DFT results

| compound | symmetry | functional | result |
|---|---|---|---|
| Mn5Rh4Au4Sn | Pmmn | r²SCAN | density ρ 12.12 g/cc; energy above the convex hull of competing phases 35 meV/atom; crystal binding energy relative to isolated atoms 4.31 eV atom⁻¹; DOS at the Fermi level 0.27 per eV per atom |
| Hf<sub>2</sub>O<sub>9</sub>RbY<sub>3</sub> | P2<sub>1</sub>/m | GGA-PBEsol | density ρ 6.79 g/cc; energy above the convex hull of competing phases 50 meV/atom |
| RuSi<sub>2</sub> | Cmce | r²SCAN | density ρ 6.25 g/cc; energy above the convex hull of competing phases -46 meV/atom; crystal binding energy relative to isolated atoms 5.77 eV atom⁻¹ |
| Be<sub>24</sub>C<sub>9</sub>N<sub>6</sub>Sc<sub>2</sub> | P-31m | r²SCAN | density ρ 2.76 g/cc; energy above the convex hull of competing phases 47 meV/atom; crystal binding energy relative to isolated atoms 5.43 eV atom⁻¹ |
| GaO<sub>3</sub>Si | P-31m | r²SCAN | density ρ 4.24 g/cc; energy above the convex hull of competing phases 59 meV/atom; crystal binding energy relative to isolated atoms 5.67 eV atom⁻¹ |
| Hf<sub>3</sub>O<sub>8</sub>Pb | P2 | r²SCAN | density ρ 9.57 g/cc; energy above the convex hull of competing phases 35 meV/atom; crystal binding energy relative to isolated atoms 6.78 eV atom⁻¹ |
| NiPt<sub>2</sub> | P-3m1 | r²SCAN+rVV10 | density ρ 17.80 g/cc; energy above the convex hull of competing phases -16 meV/atom; crystal binding energy relative to isolated atoms 5.85 eV atom⁻¹; DOS at the Fermi level 0.48 per eV per atom |
| NScZr<sub>2</sub> | P-3m1 | r²SCAN | density ρ 5.56 g/cc; energy above the convex hull of competing phases 52 meV/atom; crystal binding energy relative to isolated atoms 6.09 eV atom⁻¹; DOS at the Fermi level 0.41 per eV per atom |
| SnGe | F-43m | r²SCAN+rVV10 | density ρ 5.59 g/cc; crystal binding energy relative to isolated atoms 3.73 eV atom⁻¹; DOS at the Fermi level 0.003 per eV per atom |
| Li<sub>11</sub>O<sub>16</sub>Ti<sub>5</sub> | P-1 | r²SCAN | density ρ 3.37 g/cc; energy above the convex hull of competing phases 30 meV/atom; crystal binding energy relative to isolated atoms 5.45 eV atom⁻¹ |
| Ir<sub>4</sub>Pt<sub>8</sub>Th | I4/mmm | r²SCAN | density ρ 19.75 g/cc; crystal binding energy relative to isolated atoms 6.41 eV atom⁻¹; DOS at the Fermi level 0.783 per eV per atom |
| TlCuCd2S4 | Pmn21 | r²SCAN+rVV10 | density ρ 5.50 g/cc; energy above the convex hull of competing phases 20 meV/atom; crystal binding energy relative to isolated atoms 3.21 eV atom⁻¹ |
| ordered BeSn<sub>0.5</sub>Si<sub>0.5</sub>P<sub>2</sub> | I-4 | r²SCAN | density ρ 3.29 g/cc; energy above the convex hull of competing phases 18 meV/atom; crystal binding energy relative to isolated atoms 3.99 eV atom⁻¹ |
| Al<sub>2</sub>Ge<sub>2</sub>Sr | P-3m1 | r²SCAN | density ρ 4.12 g/cc; energy above the convex hull of competing phases -121 meV/atom; crystal binding energy relative to isolated atoms 3.84 eV atom⁻¹; DOS at the Fermi level 0.05 per eV per atom |
| Ni<sub>4</sub>Pd<sub>4</sub>ScSn<sub>8</sub>Zr<sub>7</sub> | Imm2 | r²SCAN | density ρ 7.82 g/cc; energy above the convex hull of competing phases 19 meV/atom; crystal binding energy relative to isolated atoms 5.16 eV atom⁻¹; DOS at the Fermi level 0.27 per eV per atom |
| BiO<sub>6</sub>Si<sub>2</sub>Tl | C2/c | r²SCAN | density ρ 6.62 g/cc; energy above the convex hull of competing phases 93 meV/atom; crystal binding energy relative to isolated atoms 5.29 eV atom⁻¹ |
| BTi<sub>2</sub> | Fm-3m | r²SCAN | density ρ 4.36 g/cc; energy above the convex hull of competing phases 254 meV/atom; crystal binding energy relative to isolated atoms 5.53 eV atom⁻¹; DOS at the Fermi level 0.57 per eV per atom |
| Ti21N23 | P4/mmm | r²SCAN | density ρ 5.18 g/cc; energy above the convex hull of competing phases 54 meV/atom; crystal binding energy relative to isolated atoms 6.58 eV atom⁻¹; DOS at the Fermi level 0.43 per eV per atom |
| Bi<sub>2</sub>NaNb<sub>4</sub>Ta<sub>10</sub>W<sub>7</sub> | P4/mmm | r²SCAN | density ρ 14.71 g/cc; energy above the convex hull of competing phases 42 meV/atom; crystal binding energy relative to isolated atoms 7.01 eV atom⁻¹; DOS at the Fermi level 0.76 per eV per atom |
| AlAsMgTe | Pca2<sub>1</sub> | r²SCAN+rVV10 | density ρ 3.85 g/cc; energy above the convex hull of competing phases 67 meV/atom; crystal binding energy relative to isolated atoms 3.53 eV atom⁻¹ |
| Al<sub>7</sub>As<sub>5</sub>S<sub>3</sub> | Pmc2<sub>1</sub> | r²SCAN+rVV10 | density ρ 3.20 g/cc; energy above the convex hull of competing phases 27 meV/atom; crystal binding energy relative to isolated atoms 4.18 eV atom⁻¹ |
| Bi<sub>4</sub>MoNi | P2<sub>1</sub>2<sub>1</sub>2 | r²SCAN+rVV10 | density ρ 10.96 g/cc; energy above the convex hull of competing phases 280 meV/atom; crystal binding energy relative to isolated atoms 3.25 eV atom⁻¹; DOS at the Fermi level 0.49 per eV per atom |
| Ag<sub>3</sub>NbTe<sub>4</sub> | P-43m | r²SCAN+rVV10 | density ρ 6.04 g/cc; energy above the convex hull of competing phases 5 meV/atom; crystal binding energy relative to isolated atoms 3.52 eV atom⁻¹ |
| As<sub>2</sub>Ba<sub>6</sub>Cd<sub>2</sub>S<sub>5</sub> | R-3m | r²SCAN | density ρ 4.80 g/cc; energy above the convex hull of competing phases 1 meV/atom; crystal binding energy relative to isolated atoms 4.21 eV atom⁻¹ |